Simulation summary

Compound & Case & Theory & Remark & Activation energy along the proposed path, from the adsorbed reactant [eV] & Energy of the highest point on the proposed path relative to the gas-phase reactant [eV] \\
\hline
reaction Ti(N(CH3)2)2Cl2* → Ti(CH3NCH2)(N(CH3)2)Cl2* + H* on Al-terminated γ-TiAl(110) precovered with 3.7 N(CH3)2 per nm² & 1.37 nm² cell & rev-vdW-DF2 & this method missed its lab check on clean surfaces' barriers; the program warned about an electronic state; no saddle was found on the path & 1.69 & 1.10 \\